Formula  Symmetry  Functional  Remark  Result
PtVMoTe6  Cm  MS2  -  D(E) averaged from about 0.2 eV below to about 0.2 eV above E_F 0.336 states/eV per atom
Na2La2BiCl5  I4/mmm  r²SCAN-L  doubtful: it includes the strain energy of another functional's geometry  E_f -1.9 eV/atom